## TcTeS (F-43m)
r²SCAN results
nearest-neighbour bond length d(Tc–S): 2.31 angstrom
nearest-neighbour bond length d(Tc–Te): 2.82 angstrom

## AsCdHRb2 (P2_1/m)
r2SCAN+rVV10 results
electron effective mass m*: 0.36 m₀

## Pd5Ti3 (P4/mmm)
r²SCAN results
modulus of rigidity (G): 48.5 GPa
Young's modulus: 133 GPa
Poisson ratio (ν): 0.37
ρ: 9.13 g/cm3
bulk modulus −V(∂P/∂V): 177 GPa
elastic anisotropy index Aᵁ: 3.1

## La2N3Ta (C2/c)
r²SCAN results
La 5d projected DOS at the Fermi level (states/eV per La atom): 0.23
La 4f projected DOS at the Fermi level (states/eV per La atom): 0.046
Ta 5d projected DOS at the Fermi level (states/eV per Ta atom): 0.20
N 2p projected DOS at the Fermi level (states/eV per N atom): 0.041

## Ba3Cu2O4Cl2 (Pmma)
r2SCAN + SOC results
orbital moment μL of O for b-axis magnetisation: -0.001 μB
orbital moment per O atom (M ∥ a): -0.003 μB

## PtTiZn (P-3m1)
r²SCAN results
ε′(633 nm): -0.12
absorptive part ε2 of the complex permittivity for 633 nm light: 24

## Hf3ScSi4 (Pm)
r²SCAN results
K0: 145 GPa

## NdRhGe (Pnma)
r²SCAN results
ε″ (interband, 3 eV): 14
ε″ (interband, 5 eV): 10

## BiNa6O6Rb (R-3m)
r²SCAN results
energy above the ground-state hull: 36 meV/atom
atomisation energy per atom: 3.31 eV atom⁻¹
ρ: 4.27 g/cm3
formation energy E_f calculated with spin–orbit coupling (SOC): -1.383 eV atom⁻¹

## Ba4Bi2O (I4mm)
r2SCAN+rVV10 results
ratio of bulk to shear moduli (K/G): 1.70
compressional wave velocity: 3.11 km s⁻¹
vt: 1.79 km s⁻¹
mean acoustic wave velocity: 1.99 km s⁻¹
Debye temperature TD: 177 K
minimum phonon thermal conductivity: 0.33 W m-1 K-1

## Ga2GeS24V12 (Imm2)
HSE results
calculated band gap: 1.12 eV

## AuSc6Se5 (C2/m)
r²SCAN results
K0: 79 GPa